* In5PAs4 (I-4, #82), (001) in-plane biaxial strain of -1%: PBEsol E_strained − E_unstrained 1.313 meV atom⁻¹, average in-plane stress (σxx + σyy)/2 (tensile > 0) -0.779 GPa
* Zn4ZrSb2As2 (P4/mmm, #123), (001) in-plane biaxial strain of -3%: PBE (remark: doubtful) E_strained − E_unstrained 15.34 meV atom⁻¹
* Al6As5Sb (P3m1, #156), (0001) in-plane biaxial strain of +0.5%: GFN1-xTB (tight binding) E_strained − E_unstrained 0.415 meV atom⁻¹, average in-plane stress (σxx + σyy)/2 (tensile > 0) 0.606 GPa
* kalsilite (KAlSiO4) (P63), +2% biaxial strain in the (0001) plane, other dimensions held: PBE E_strained − E_unstrained 4.270 meV atom⁻¹, average in-plane stress (σxx + σyy)/2 (tensile > 0) 2.128 GPa
* InGa3Al2N6 (P-4m2), -1.5% biaxial strain in the (110) plane: PBE E_strained − E_unstrained 4.139 meV atom⁻¹, average in-plane stress (σxx + σyy)/2 (tensile > 0) -3.768 GPa
* SnSSe (P-3m1, #164), (0001) in-plane biaxial strain of -1.6%: PBE+D3(BJ) E_strained − E_unstrained 5.227 meV atom⁻¹, average in-plane stress (σxx + σyy)/2 (tensile > 0) -2.230 GPa
* NaFeO2 (C2/m, #12), (001) in-plane biaxial strain of +1%: CHGNet 0.3.0+D3(BJ) (machine-learned potential) (remark: doubtful) E_strained − E_unstrained 1.314 meV atom⁻¹, average in-plane stress (σxx + σyy)/2 (tensile > 0) 1.913 GPa
* GeBiGaTe4 (R3m, #160), +2% equibiaxial strain in (0001), other strain components zero: rev-vdW-DF2 E_strained − E_unstrained 6.111 meV atom⁻¹, average in-plane stress (σxx + σyy)/2 (tensile > 0) 1.660 GPa
* ZrTi3O8 (C222, #21), uniaxially strained by -1% along [001]: rigid-ion Morse (force field) E_strained − E_unstrained 0.805 meV atom⁻¹, uniaxial stress σ (positive in tension) -2.187 GPa
* IrPdGeSi (Pm), +1.2% biaxial strain in the (100) plane: MACE-MPA-0 (machine-learned potential) E_strained − E_unstrained 3.671 meV atom⁻¹, average in-plane stress (σxx + σyy)/2 (tensile > 0) 3.120 GPa
* chalcopyrite ZnSnP2 (I-42d, #122), uniaxially strained by -1.5% along [001]: PBE+D3(BJ) E_strained − E_unstrained 0.676 meV atom⁻¹, uniaxial stress σ (positive in tension) -0.956 GPa
* Ba2TiSnO6 (P4/mmm, #123), +3% equibiaxial strain in (110), other strain components zero: PET-OMAD-S (machine-learned potential) E_strained − E_unstrained 25.57 meV atom⁻¹, average in-plane stress (σxx + σyy)/2 (tensile > 0) 9.478 GPa
* CaMgCl4 (C2/m, #12), uniaxially strained by -1% along [010]: PBE+D3 E_strained − E_unstrained 0.390 meV atom⁻¹, uniaxial stress σ (positive in tension) -0.487 GPa
* NbVO5 (Cm, #8), (001) in-plane biaxial strain of -1.2%: PBEsol E_strained − E_unstrained 4.215 meV atom⁻¹, average in-plane stress (σxx + σyy)/2 (tensile > 0) -4.084 GPa
* Ba3HfTi2O9 (Pmm2), +2.4% biaxial strain in the (100) plane, other dimensions held: PET-OMat-S (machine-learned potential) E_strained − E_unstrained 13.48 meV atom⁻¹, average in-plane stress (σxx + σyy)/2 (tensile > 0) 5.984 GPa
* HgZn3S2Te2 (P3m1), -3% biaxial strain in the (0001) plane, other dimensions held: PET-MAD-S 1.6 (machine-learned potential) E_strained − E_unstrained 19.19 meV atom⁻¹, average in-plane stress (σxx + σyy)/2 (tensile > 0) -4.265 GPa
* Ni3Cu3Sn2 (Pmm2, #25), sheared by +1.5% between the [010] and [001] axes: PET-OMAD-S (machine-learned potential) E_strained − E_unstrained 0.336 meV atom⁻¹, τ 0.558 GPa
* Ag2Cu2Al (I4mm), -0.8% biaxial strain in the (001) plane: SevenNet-0 (machine-learned potential) E_strained − E_unstrained 0.180 meV atom⁻¹, average in-plane stress (σxx + σyy)/2 (tensile > 0) -0.256 GPa
* Ga3AlP3As (R3m, #160), (0001) in-plane biaxial strain of +1%: PBEsol E_strained − E_unstrained 2.193 meV atom⁻¹, average in-plane stress (σxx + σyy)/2 (tensile > 0) 1.778 GPa
* GeSb2Te4, isolated sheet, uniaxially strained by +2% along a shortest lattice vector: PET-MAD-S 1.6 (machine-learned potential) E_strained − E_unstrained 1.983 meV atom⁻¹, uniaxial stress (tension positive) 1.416 N/m
* GeSi2N4 (Pm, #6), (001) in-plane biaxial strain of +3%: PET-MAD-S 1.6 (machine-learned potential) E_strained − E_unstrained 25.69 meV atom⁻¹, average in-plane stress (σxx + σyy)/2 (tensile > 0) 12.11 GPa
* BeZnO2 (Pmn21), -3% biaxial strain in the (001) plane, other dimensions held: SevenNet-l3i5 (machine-learned potential) E_strained − E_unstrained 22.14 meV atom⁻¹, average in-plane stress (σxx + σyy)/2 (tensile > 0) -13.48 GPa
* MgZn5O6 (Cm, #8), +2.4% [100] uniaxial strain, lateral dimensions fixed: MACE-MPA-0+D3(BJ) (machine-learned potential) E_strained − E_unstrained 4.184 meV atom⁻¹, uniaxial stress σ (positive in tension) 4.530 GPa
* CsRbSnI6 (F-43m, #216), (111) in-plane biaxial strain of -0.75%: PBEsol E_strained − E_unstrained 0.393 meV atom⁻¹, average in-plane stress (σxx + σyy)/2 (tensile > 0) -0.204 GPa
* GeSi2O6 (C222, #21), (001) in-plane biaxial strain of -0.5%: PET-MAD-S 1.6 (machine-learned potential) E_strained − E_unstrained 0.280 meV atom⁻¹, average in-plane stress (σxx + σyy)/2 (tensile > 0) -0.615 GPa
* cubic perovskite KTaO3, uniaxially strained by -1.5% along [110]: MACE-MPA-0+D3(BJ) (machine-learned potential) E_strained − E_unstrained 2.371 meV atom⁻¹, uniaxial stress σ (positive in tension) -3.923 GPa
* W2Si3Ge (Amm2, #38), (001) in-plane biaxial strain of +1.6%: PET-MAD-S 1.6 (machine-learned potential) E_strained − E_unstrained 8.951 meV atom⁻¹, average in-plane stress (σxx + σyy)/2 (tensile > 0) 6.351 GPa
* MgGeN2 (P3m1), +2% biaxial strain in the (0001) plane: r2SCAN E_strained − E_unstrained 9.710 meV atom⁻¹, average in-plane stress (σxx + σyy)/2 (tensile > 0) 6.172 GPa
* InGa3Sb4 (P-43m, #215), (111) in-plane biaxial strain of -0.75%: optB88-vdW (remark: doubtful: it includes the strain energy of another functional's geometry) E_strained − E_unstrained 0.936 meV atom⁻¹
* HfSSe (P3m1), +1% biaxial strain in the (0001) plane, other dimensions held: PBE+D3(BJ) E_strained − E_unstrained 2.078 meV atom⁻¹, average in-plane stress (σxx + σyy)/2 (tensile > 0) 1.522 GPa
* Sc3Al2N5 (R-3m, #166), (0001) in-plane biaxial strain of -1.2%: PET-OMAD-S+D3(BJ) (machine-learned potential) E_strained − E_unstrained 4.734 meV atom⁻¹, average in-plane stress (σxx + σyy)/2 (tensile > 0) -6.631 GPa
* Ge3Si3N8 (C2, #5), +3% equibiaxial strain in (001), other strain components zero: MACE-MPA-0 (machine-learned potential) E_strained − E_unstrained 28.67 meV atom⁻¹, average in-plane stress (σxx + σyy)/2 (tensile > 0) 13.22 GPa